Simulation summary

Within optB86b-vdW on r2SCAN geometries, Ta migration by the vacancy mechanism in TiB2 (space group P6/mmm) (on Ti's site, paired with a vacancy of Ti, rich limits set by the pure elements or spontaneous vacancies, ignoring other compounds) (remark: the same calculation in r2SCAN missed its lab check; may not be converged with the cell's size; diffusion in real samples may be far faster) is found to have an activation energy for diffusion including vacancy formation in the titanium-rich limit of 12.48 eV and an activation energy for diffusion including vacancy formation in the boron-rich limit of 9.19 eV.